First-principles data

According to HSE06+D3, orthorhombic HRhS2 in Pmn21 has a volume of 15.8 Å³ per atom.
According to WC, an atomically thin sheet of AlSe (aluminum monoselenide) has an electron affinity of 3.31 eV.
At the r2SCAN+SOC level, the (100) facet of tetragonal BaCa3Pd in I4mm (film thickness 8.6 Å) (remark: doubtful: it includes the strain energy of another functional's geometry) shows a surface energy of 0.47 J/m².
At the DFT-LDA level, the (11-20) facet of hexagonal Ir3Zn in P-6m2 (film thickness 5.4 Å) (remark: doubtful: it includes the strain energy of another functional's geometry) shows a surface energy of 3.51 J/m².
At the HISS level, the (110) surface of Ba5Mg in P4/mmm (12.3 Å film) shows a density of states within about 0.2 eV of the Fermi level of 1.208 states/eV per atom.
According to rVV10, triclinic Al3GaTe10 in P1 (remark: doubtful: it relaxed to a cell whose proportions differ from the given one's by over 8%) has a bulk modulus of 22 GPa.
According to r2SCAN+rVV10, a neutral O interstitial in In2NP in Cm (36-atom cell) has a theoretical gap between filled and empty levels of 0.020 eV.
At the HSE06 hybrid DFT level, a Sb dopant on a Mg site in wurtzite-derived Mg2PN3 (25% Sb doping) (remark: doubtful) shows a largest spin moment on one atom of 0.180 μB.